gaseous WS2, name: tungsten disulfide by r²SCAN-D4//ωB97X-D3(BJ) (remark: not checked against measurements; a ground state's spin is unsure) → vertical IE 8.23 eV, AIE 8.09 eV, vertical electron affinity 2.14 eV, EA_adiab 2.41 eV
gaseous ScCl3(AsH3), name: (arsine)trichloroscandium by B2GP-PLYP-D3(BJ)//ωB97X-D3(BJ) (remark: not checked against measurements) → vertical IE 10.91 eV, AIE 9.93 eV, vertical electron affinity 0.23 eV, EA_adiab 1.01 eV, VDE of the anion 1.55 eV
gaseous SiBr(NMe2)2, name: bromobis(dimethylamido)silicon by B2GP-PLYP-D3(BJ)//ωB97X-D3(BJ) (remark: not checked against measurements) → vertical IE 7.05 eV, AIE 5.71 eV, vertical electron affinity 0.73 eV, EA_adiab 1.70 eV, VDE of the anion 2.69 eV
gaseous As(CF3)3, name: tris(trifluoromethyl)arsine by B2GP-PLYP-D3(BJ)//ωB97X-D3(BJ) → vertical IE 11.37 eV, AIE 10.49 eV
gaseous 2-C4F8, name: (E)-octafluoro-2-butene by PBE0-D3(BJ)//ωB97X-D3(BJ) → vertical IE 11.31 eV, AIE 10.60 eV
gaseous Fe(CO)4(NCMe), name: (acetonitrile)tetracarbonyliron by ωB97M-V//ωB97X-D3(BJ) (remark: not checked against measurements; the double hybrid and the other functionals disagree) → vertical IE 7.05 eV, adiabatic electron affinity (AEA) with the anion as a loose complex of fragments 1.51 eV
gaseous IrOF3, name: trifluorooxoiridium by B2GP-PLYP-D3(BJ)//ωB97X-D3(BJ) (remark: not checked against measurements; spin-contaminated) → vertical IE 11.76 eV
gaseous ZnPh2, name: diphenylzinc by B2GP-PLYP-D3(BJ)//ωB97X-D3(BJ) (remark: not checked against measurements) → vertical IE 8.97 eV, AIE 8.60 eV
gaseous SiF2(OSiH3), name: difluoro(siloxo)silicon by ωB97M-V//ωB97X-D3(BJ) (remark: not checked against measurements) → vertical IE 9.47 eV, AIE 7.75 eV, vertical electron affinity 1.45 eV, EA_adiab 2.40 eV, VDE of the anion 3.34 eV
gaseous Si(tBu)F2, name: (tert-butyl)difluorosilicon by ωB97M-V//ωB97X-D3(BJ) (remark: not checked against measurements) → vertical IE 8.22 eV, AIE 7.18 eV, vertical electron affinity 1.12 eV, VDE of the anion 2.30 eV
gaseous As(vinyl)3, name: trivinylarsine by B2GP-PLYP-D3(BJ)//ωB97X-D3(BJ) (remark: not checked against measurements) → vertical IE 8.58 eV, AIE 7.84 eV
gaseous GeCl3(OSiH3), name: trichloro(siloxy)germane by PBE0-D3(BJ)//ωB97X-D3(BJ) (remark: not checked against measurements) → vertical IE 11.09 eV, vertical electron affinity 0.44 eV, EA_adiab 1.83 eV, VDE of the anion 3.58 eV
gaseous GeCl3(NEt2), name: trichloro(diethylamino)germane by B2GP-PLYP-D3(BJ)//ωB97X-D3(BJ) (remark: not checked against measurements) → vertical IE 8.90 eV, EA_adiab 1.31 eV, VDE of the anion 3.02 eV
gaseous InMe2(OiPr), name: isopropoxodimethylindium by CCSD(T)//ωB97X-D3(BJ) (remark: not checked against measurements) → vertical IE 9.09 eV, AIE 8.30 eV, EA_adiab 0.57 eV, VDE of the anion 1.41 eV
gaseous PbBr, name: lead monobromide by B2GP-PLYP-D3(BJ)//ωB97X-D3(BJ) (remark: not checked against measurements) → vertical IE 7.32 eV, AIE 7.27 eV, vertical electron affinity 1.07 eV, EA_adiab 1.24 eV, VDE of the anion 1.29 eV
gaseous RhCl2Br, name: bromodichlororhodium by ωB97M-V//ωB97X-D3(BJ) (remark: not checked against measurements; a ground state's spin is unsure) → vertical IE 10.00 eV, AIE 10.01 eV, vertical electron affinity 3.10 eV, EA_adiab 4.22 eV
gaseous SiI(OMe)2, name: iododimethoxosilicon by r²SCAN-D4//ωB97X-D3(BJ) (remark: not checked against measurements) → vertical IE 7.80 eV, AIE 6.67 eV, vertical electron affinity 1.07 eV, EA_adiab 2.15 eV, VDE of the anion 2.88 eV
gaseous SbEt3, name: triethylantimony by CCSD(T)//ωB97X-D3(BJ) (remark: not checked against measurements) → vertical IE 8.06 eV, AIE 7.61 eV
gaseous SiF3(OH), name: trifluoro(hydroxy)silane by PBE0-D3(BJ)//ωB97X-D3(BJ) (remark: not checked against measurements) → vertical IE 13.54 eV, AIE 12.66 eV
gaseous MnO2F, name: fluorodioxomanganese by r²SCAN-D4//ωB97X-D3(BJ) (remark: not checked against measurements; the double hybrid and the other functionals disagree; a ground state's spin is unsure) → vertical IE 11.47 eV, EA_adiab 2.87 eV
gaseous WFCl, name: chlorofluorotungsten by B2GP-PLYP-D3(BJ)//ωB97X-D3(BJ) (remark: not checked against measurements; includes a large, rough spin-orbit shift; a ground state's spin is unsure) → vertical IE 8.38 eV
gaseous SiEtF3, name: ethyltrifluorosilane by PBE0-D3(BJ)//ωB97X-D3(BJ) (remark: not checked against measurements) → vertical IE 11.80 eV, AIE 10.64 eV
gaseous TaH2F2, name: difluorodihydridotantalum by ωB97M-V//ωB97X-D3(BJ) (remark: not checked against measurements) → vertical IE 8.40 eV, AIE 8.08 eV, vertical electron affinity 0.29 eV
gaseous Mo(CO)2(NH3), name: amminedicarbonylmolybdenum by CCSD(T)//ωB97X-D3(BJ) (remark: not checked against measurements; a ground state's spin is unsure) → vertical IE 6.78 eV, AIE 6.45 eV, vertical electron affinity 0.71 eV, EA_adiab 0.81 eV
gaseous PMe, name: methylphosphorus by ωB97M-V//ωB97X-D3(BJ) (remark: not checked against measurements) → vertical IE 8.86 eV, AIE 8.67 eV, vertical electron affinity 0.56 eV, EA_adiab 0.63 eV, VDE of the anion 0.64 eV
gaseous NbO(OH)2, name: dihydroxooxoniobium by B2GP-PLYP-D3(BJ)//ωB97X-D3(BJ) (remark: not checked against measurements) → vertical IE 7.82 eV, AIE 7.55 eV, vertical electron affinity 0.77 eV, EA_adiab 0.94 eV, VDE of the anion 1.00 eV
gaseous ScCl3(NCMe), name: (acetonitrile)trichloroscandium by r²SCAN-D4//ωB97X-D3(BJ) (remark: not checked against measurements) → vertical IE 9.83 eV, AIE 9.53 eV, vertical electron affinity 0.55 eV, EA_adiab 1.52 eV, VDE of the anion 2.93 eV
gaseous SiF4(PMe3), name: tetrafluoro(trimethylphosphine)silicon by ωB97M-V//ωB97X-D3(BJ) (remark: not checked against measurements) → vertical IE 9.96 eV, adiabatic ionization energy (AIE) with the cation as a loose complex of fragments 7.86 eV
gaseous AgCl, name: silver monochloride by CCSD(T)//ωB97X-D3(BJ) → vertical IE 10.00 eV
gaseous MoO2Cl(NH2), name: amidochlorodioxomolybdenum by r²SCAN-D4//ωB97X-D3(BJ) (remark: not checked against measurements) → vertical IE 10.56 eV, AIE 10.18 eV, vertical electron affinity 0.58 eV
gaseous GaBr3(NHMe2), name: tribromo(dimethylamine)gallium by r²SCAN-D4//ωB97X-D3(BJ) (remark: not checked against measurements) → vertical IE 9.28 eV, AIE 9.09 eV, EA_adiab 0.99 eV, VDE of the anion 2.46 eV
gaseous Re(OH), name: hydroxorhenium by r²SCAN-D4//ωB97X-D3(BJ) (remark: not checked against measurements) → vertical IE 7.54 eV, AIE 7.50 eV, vertical electron affinity 0.59 eV, EA_adiab 0.74 eV, VDE of the anion 1.11 eV